Calculated properties

Task: estimate the hybrid DFT (HSE06) result for the (100) surface plane of Ta2Co intermetallic (I4/mcm) (t_film = 9.1 Å).
Answer: computed bandgap 0.00 eV
Experimentally, bulk Ta2Co (C16, I4/mcm) has a band gap of 0 eV (a metal, no gap).

Task: estimate the r2SCAN+D3(BJ) result for a (111)-oriented L12 Pt3Zr surface (Pm-3m) (t_film = 9.2 Å).
Answer: surface energy per unit area 2.38 J m-2

Q: What does PET-OMat-S (machine-learned potential) give for Mn2FePtNi4Pd4 (P1)?
A: The mean atomic volume is 13.4 Å³ per atom.

Task: estimate the r2SCAN+SOC result for the (001) surface plane of TaRh2 intermetallic (Pnma) (t_film = 16.5 Å).
Answer: electron work function 4.24 eV